DFT results

compound	case	theory	remark	incorporation energy relative to the isolated gas species (negative if bound) [eV]
glassy Si3N4	one H2 molecule, at one cell's lowest site, centred 2.47 Å from the nearest atom of the undisturbed glass, closest contact H to Si 2.44 Å	PBE0-D3(BJ) on r2SCAN+rVV10 geometries	not checked against measurements; a learned potential made the glass; for the intact gas, which may also react with the glass	-0.09